DFT results

Task: estimate the PET-OMat-S (machine-learned potential) result for orthorhombic VGa (Cmcm, #63) (remark: without LO-TO splitting).
Answer: highest optical phonon frequency at Γ 295 cm⁻¹

Q: What does PBEsol give for zinc-blende gallium arsenide ((110) in-plane biaxial strain of -1%)?
A: The ΔE vs. the undeformed cell is 2.195 meV per atom and the mean biaxial stress (tension positive) is -1.544 GPa.

Task: estimate the PBEsol+SOC result for TiAl5 (P6322).
Answer: density of states N(E) averaged over approximately EF ± 0.4 eV 0.691 states/eV per atom, maximum site-projected spin moment 0.535 μ_B and largest absolute orbital contribution to an atom's magnetic moment 0.008 μ_B

Q: What does r2SCAN give for tetragonal Cs2PtF4Cl2 (I4/mmm, #139) (-2% uniaxial deformation along [001])?
A: The lowest ω_opt(Γ) (< 0 if imaginary) is 37.74 cm⁻¹, the average electronic part of the relative permittivity is 2.750, the mean long-wavelength refractive index is 1.658 and the ne − no is 0.183.

Q: What does PBEsol+D3(BJ) give for tetragonal Na2HgTe2 (I4/mmm, #139)?
A: The electron effective mass m* is 0.24 m_e.

Q: What does AM05 give for cubic RhCd (P2_13, #198) (lattice parameters set to RhSn values)?
A: The density of states N(E) averaged over approximately EF ± 0.2 eV is 1.031 states/eV per atom.

Q: What does MACE-MPA-0 (machine-learned potential) give for cubic FeRhCoSi (F-43m, #216) (-2% uniaxial deformation along [001])?
A: The lowest ω_opt(Γ) (< 0 if imaginary) is 179.9 cm⁻¹.

Task: estimate the r2SCAN result for orthorhombic B5N3AsP (Amm2, #38) (remark: doubtful: the cell and its end members may not have kept one structure).
Answer: formation energy referenced to the Cm phases of B5N3P2 and B5N3As2 16.24 meV per atom

Task: estimate the Stillinger-Weber (force field) result for trigonal ordered ZnS0.25Se0.25Te0.5 (P3m1, #156).
Answer: VRH shear modulus G 34.09 GPa, Hill-averaged Young's modulus 90.30 GPa, elastic stiffness constant C11 153.0 GPa, elastic stiffness constant C12 75.23 GPa, elastic stiffness constant C13 53.04 GPa and elastic stiffness constant C33 116.9 GPa

Measurements on unstrained Sn (β (white tin), I41/amd) find a resistivity of 11 μΩ cm (273 K).
Q: What does PBEsol give for β-Sn (I41/amd) (-1.2% uniaxial strain along [100])?
A: The intrinsic resistivity at 300 K is 9.8 uOhm cm.

Task: estimate the BEEF-vdW result for hexagonal TaNbVN3 (P-6, #174).
Answer: density of states N(E) averaged over approximately EF ± 0.2 eV 0.266 states/eV per atom

Q: What does HSE06 give for tetragonal Nb4Mn (I4/m, #87) ((001) biaxial strain, ε∥ = +3%, ε⊥ = 0) (remark: without LO-TO splitting)?
A: The highest optical phonon frequency at Γ is 223 cm⁻¹.